amorphous hydrogenated silicon carbonitride (a-SiCN:H) containing 21 at.% hydrogen (Si46N32C26H28 model), reaction Si-H + NH3 → Si-NH2 + H2 of one molecule with one Si-H bond, at one 1.47 Å bond picked as typical, with the attacked Si bonded to 1 H, 2 N and 1 C, and the leaving H to 1 Si; rev-vdW-DF2 on r2SCAN+rVV10 geometries (remark: the same calculation in r2SCAN+rVV10 missed its lab check on reaction energies; the glass is a bond-switching model; this glass's gap and easiest reactions may be those of defects); reaction energy (from the free gas and the empty glass, with the by-product removed to the gas, negative if favourable) 0.06 eV
Si2ON2 in Cmc21, Ce on Si's site; r2SCAN with HSE06 band edges (remark: not checked against measurements); highest stable charge 1 e; lowest stable charge -3 e
gas-phase dissociative attachment (e + Si(GeH3)Cl3 → GeH3 + SiCl3⁻); PBE0-D3(BJ)//ωB97X-D3(BJ) (remark: not checked against measurements); thermochemical threshold energy at 0 K 0.29 eV
single Rh adatom on bare CoSi2(111), ending in a Si-Co-Si trilayer; RPBE (remark: the same calculation in r2SCAN+rVV10 missed its lab check on barriers); hopping diffusion barrier in the easiest direction 1.643 eV
single Pt atom on freestanding graphene with a divacancy whose 4 edge carbons each bind a single H; RPBE on r2SCAN+rVV10 geometries (remark: the same calculation in r2SCAN+rVV10 missed its lab check; the highest hop lies on one face, not in the crossing); energy relative to the free atom (at the transition state for passing through) -0.63 eV; energy relative to an adatom on the pristine sheet (at the transition state for passing through) 0.46 eV
Ti-alloyed polar Pca2₁ HfO2 with Ti on 18.8% of cation sites, stress-free, one quasi-random Hf26Ti6O64 cell; LDA (remark: not checked against measurements); theoretical band gap (counting any defect levels) 2.70 eV
amorphous indium-gallium oxide (3:1 In:Ga), In atom (bonded to 4 O and 1 H; to 5 O without the defect; 1.97 Å from the defect) at interstitial H (charge -1; as H on metal; nearest metals In at 1.8 Å, In at 2.0 Å, Ga at 2.4 Å, In at 2.9 Å and In at 3.5 Å); HSE06 on r2SCAN geometries (remark: such values missed their lab check, which had only other elements; a learned potential made the glass; usually not the lowest form at this charge; includes a lasting rearrangement of the glass); quadrupole coupling C_Q of ¹¹⁵In 382 MHz
(-111) facet of monoclinic HfO2 bearing 2.3 terminal and 2.3 bridging hydroxyl (OH) groups per square nanometer, reaction O-H* + MoO2Cl2 → O-MoO2Cl* + HCl, 1.31 nm² cell; HSE06-D3(BJ)//r2SCAN+rVV10 (remark: r2SCAN+rVV10 missed its lab check on barriers; a lower path may exist); activation barrier (from the adsorbed state) 0.45 eV; transition-state energy (relative to the separated reactants) -1.99 eV
a 3-layer stack of WSi2N4 in AbBcBbA BcCaCcB CaAbAaC stacking, sites lettered from the bottom, anions in capitals; LDA (remark: not checked against measurements); lattice constant (fixed at the lone layer's) 2.885 Å; electrostatic potential step (vacuum above minus below) 280.1 mV; out-of-plane 2D polarization (positive upward) 2.480 pC/m
gaseous Sc(MeCp), name: (methylcyclopentadienyl)scandium; ωB97M-V//ωB97X-D3(BJ); Sc 4s share of the extra electron's orbital in the relaxed anion 76 %; share of the extra electron's orbital in the relaxed anion that lies outside the free atoms' occupied shells 21 %; root-mean-square radius of the extra electron's orbital in the relaxed anion 2.9 Å
amorphous InGaZnO_x (In/Ga/Zn molar ratio 1/3/2), Ga atom (bonded to 4 O; 3.66 Å from the defect) at an O vacancy holding one H (charge -1; as H on metal; the missing O was bonded to 1 In, 1 Ga and 2 Zn; nearest metals Zn at 1.4 Å, Ga at 1.6 Å, Zn at 2.3 Å, In at 2.4 Å and Ga at 3.4 Å); LAK on r2SCAN geometries (remark: such values missed their lab check; a learned potential made the glass; it may ionize in a larger cell; metals trap two of the electrons, and in HSE06 such forms are almost never as stable as charge +1); quadrupole coupling C_Q of ⁷¹Ga 20.3 MHz
D019 Al3Y(0001) with one adsorbed C atom per cell, 137 Å² surface cell; r2SCAN (remark: not checked against measurements; includes a change of the whole surface's reconstruction); fraction of reflected electrons that keep their in-plane wavevector 0.47; fraction of electrons reflected into another band 0.40